DFT results

trigonal ThSn2O6 in P-31m was studied in r²SCANh, where its calculated minimum direct energy gap equals 5.12 eV, its theoretical density equals 7.56 g/cm3 and its decomposition energy ΔE_d (compound minus competing phases) equals 78 meV/atom.
rhombohedral Sr3BiI3 in R-3c was studied in DFT-HSE06, where its calculated minimum direct energy gap equals 1.07 eV.
cubic AgHS in P2_13 was studied in DFT-HSE06, where its calculated minimum direct energy gap equals 3.03 eV.
orthorhombic ZnBeSe2 in C222 was studied in r²SCANh, where its calculated minimum direct energy gap equals 3.74 eV, its theoretical density equals 4.89 g/cm3 and its decomposition energy ΔE_d (compound minus competing phases) equals 16 meV/atom.
LiLuOF2 in Pca21 was studied in DFT-HSE06, where its calculated minimum direct energy gap equals 6.82 eV.
Within DFT-HSE06, rhombohedral Cs2Au3P2H in R-3m is found to have a calculated minimum direct energy gap of 2.28 eV.
K2BeF4 in Pnma was studied in r²SCAN0, where its calculated minimum direct energy gap equals 10.81 eV, its theoretical density equals 2.74 g/cm3 and its decomposition energy ΔE_d (compound minus competing phases) equals -33 meV/atom.
In experiments on B2O3 (P3121), the density is 2.56 g/cm³ (B2O3-I (hexagonal)). Within DFT-HSE06, alpha-B2O3 in P3_121 is found to have a calculated minimum direct energy gap of 8.63 eV and a theoretical density of 2.43 g/cm3.
Within DFT-HSE06, β-Ge3N4 in P63/m is found to have a calculated minimum direct energy gap of 3.70 eV.
Within DFT-HSE06, orthorhombic PbHgF4 in Fddd is found to have a calculated minimum direct energy gap of 4.08 eV.
RaFe2S4 in I422 was studied in DFT-r2SCAN, where its calculated minimum direct energy gap equals 1.58 eV.
NaMg2TlBi2 in P4mm was studied in DFT-HSE06, where its calculated minimum direct energy gap equals 1.14 eV.
tetragonal CsRbNa2O2 in P4mm was studied in DFT-HSE06, where its calculated minimum direct energy gap equals 3.63 eV.
Within DFT-HSE06, trigonal Tl2PbF6 in P-3m1 is found to have a calculated minimum direct energy gap of 4.41 eV, a theoretical density of 7.23 g/cm3 and a decomposition energy ΔE_d (compound minus competing phases) of 95 meV/atom.
Within DFT-HSE06, monoclinic K3BiBr3Cl3 in Pc is found to have a calculated minimum direct energy gap of 4.83 eV.
RbLi3TiO4 in P-1 was studied in DFT-HSE06, where its calculated minimum direct energy gap equals 6.33 eV.
As measured, ScAlO3 (Pnma) has a density of 4.28 g/cm³ (perovskite). ScAlO3 perovskite was studied in r²SCANh, where its calculated minimum direct energy gap equals 6.40 eV, its theoretical density equals 4.32 g/cm3 and its decomposition energy ΔE_d (compound minus competing phases) equals 14 meV/atom.
orthorhombic Mg(OH)2 in Cmc2_1 was studied in DFT-HSE06, where its calculated minimum direct energy gap equals 6.27 eV.
When Cs2ZrO3 (Cmcm) is measured, the density is 5.2 g/cm³ (orthorhombic, theoretical (X-ray) density). Within HSEsol, Cs2ZrO3 in Cmcm is found to have a calculated minimum direct energy gap of 5.39 eV, a theoretical density of 5.36 g/cm3 and a decomposition energy ΔE_d (compound minus competing phases) of -71 meV/atom.
monoclinic CPNCl2 in P2_1/m was studied in r²SCAN+D4, where its calculated minimum direct energy gap equals 3.77 eV.
Within DFT-HSE06, tetragonal Ag2SrSiTe4 in I-42m is found to have a calculated minimum direct energy gap of 0.57 eV and a theoretical density of 5.61 g/cm3.
cubic Rb2LiGdCl6 in Fm-3m was studied in r²SCAN+rVV10, where its calculated minimum direct energy gap equals 4.30 eV.
CaMgP2Se6 in P-31c was studied in HSEsol, where its calculated minimum direct energy gap equals 3.05 eV, its theoretical density equals 3.89 g/cm3 and its decomposition energy ΔE_d (compound minus competing phases) equals 25 meV/atom.
monoclinic Ca4AsBr5 in C2/m was studied in HSEsol, where its calculated minimum direct energy gap equals 2.65 eV, its theoretical density equals 3.44 g/cm3 and its decomposition energy ΔE_d (compound minus competing phases) equals 2 meV/atom.